r2SCAN predicts that Sn3CuBa [I4mm] has an electronic DOS in a window of about ±0.2 eV centered on the Fermi energy of 0.242 states/eV per atom.